| compound | space group | case | method | remark | on-site spring constant k<sub>min</sub> of gallium in the most compliant direction [eV/Å²] | Ga self-force constant in the principal direction of intermediate stiffness [eV/Å²] | on-site spring constant k<sub>max</sub> of gallium in the direction of greatest stiffness [eV/Å²] |
|---|---|---|---|---|---|---|---|
| rutile GeO<sub>2</sub> | P4<sub>2</sub>/mnm | Ga<sub>Ge</sub> center, in the q = -1 charge state | GGA-PBEsol | - | 14.6 | 14.7 | 26.1 |
| 4H-SiC | - | Ga<sub>C</sub> center, 4H phase, h site of the C sublattice, +1 charge state, spin moment 2 μ<sub>B</sub> | GGA-PBEsol | its small supercell probably lowers the symmetry; from a small supercell, whose images affect the defect strongly; sensitive to a small gap between the defect's levels | 13.8 | 14.4 | 21.1 |
| alpha-GaN | - | - | r²SCAN | - | 18.7 | 19.2 | 19.2 |
| corundum-type Ga<sub>2</sub>O<sub>3</sub> | - | - | GGA-PBEsol | - | 13.8 | 18.0 | 18.0 |